Task: estimate the DFT-HSE06 result for a C substitutional on Al (C<sub>Al</sub>) in luzonite Ga<sub>0.75</sub>Al<sub>0.25</sub>As (P-43m) (ordered alloy).
Answer: d<sub>NN</sub>(C–As) at q = +1 2.10 Å, displacement of C from the lattice site in charge state +1 0.02 Å, d<sub>NN</sub>(C–As) at q = 0 2.14 Å, displacement of C from the lattice site in charge state 0 0.01 Å, d<sub>NN</sub>(C–As) at q = -1 1.98 Å and displacement of C from the lattice site in charge state -1 1.05 Å